Simulation summary

PBEsol run on TiCoIrCu (P4222) finished: N(E) within ~0.4 eV of EF = 0.831 states/eV per atom, spin polarization near EF = -25.93 %, highest spin magnetic moment among all atomic sites = 0.590 μ_B
MACE-MPA-0 (machine-learned potential) run on CsGeO6I (P312) finished: single-crystal elastic constant C44 = 4.86 GPa, ν (Hill average) = 0.301, aggregate compressional wave velocity VP = 3.681 km/s, polycrystalline shear wave velocity = 1.964 km/s, θD from elastic constants = 249.6 K
r2SCAN-L run on RbKCu2H4 (F-43m) finished: hole eff. mass (directional harmonic avg.) = 0.713 m0
PBEsol run on ordered Mg0.25Hg0.75S (R3m), ε_biax = +1.5% in the (11-20) plane finished: E_strained − E_unstrained = 2.811 meV per atom, avg. in-plane stress (+ = tension) = 1.258 GPa